First-principles data

Ga$_5$N$_2$As$_2$Sb (R3m, rhombohedral), under biaxial strain of +2% in the (0001) plane by r²SCAN (remark: without LO-TO splitting) -> highest phonon wavenumber at q = 0 (without LO–TO splitting) 630 cm^-1
Al$_5$P$_2$AsN$_2$ (I$\bar{4}$m2, tetragonal) by mBEEF -> calculated band-gap energy 1.7 eV